Simulation summary

When Ba2CdSbP (P21/m) is calculated with r²SCAN+rVV10, the calculated E_gap is 0.73 eV. We ran r²SCAN+rVV10 on C₃H₉IN₆O (P1̄, no. 2) and found that its calculated E_gap is 3.92 eV. When strontium bismuth sulfide (SrBi₂S₄) (Cmcm, no. 63) is calculated with HSE06, the calculated E_gap is 1.56 eV. We ran HSE06 on CuTh₂(PO₄)₃ (C2/c, no. 15) and found that its calculated E_gap is 4.89 eV. We ran HSE06 on cerium bismuth oxide (Ce₃BiO₄) (P4/mmm, no. 123) and found that its calculated E_gap is 0.00 eV. We ran HSE06 on KCa2TcN4 (Pmn21) and found that its calculated E_gap is 3.35 eV. We ran r²SCAN+rVV10 on C₁₁H₁₄Cl₃NO₆ (P2₁, no. 4) and found that its calculated E_gap is 4.20 eV. We ran r2SCAN on the V-Ni-Ir compound V₂NiIr₉ (P4/mmm, no. 123) and found that its calculated E_gap is 0.00 eV. We ran HSE06 on C₄H₇CdIN₂OS₂ (P2₁/c, no. 14) and found that its calculated E_gap is 4.35 eV. When Zr5Ir6Zn (Immm) is calculated with r2SCAN, the calculated E_gap is 0.00 eV. We ran HSE06 on strontium selenite (P1, no. 1) and found that its calculated E_gap is 5.79 eV. We ran HSE06 on strontium selenide (SrSe₂) (C2/c, no. 15) and found that its calculated E_gap is 1.44 eV.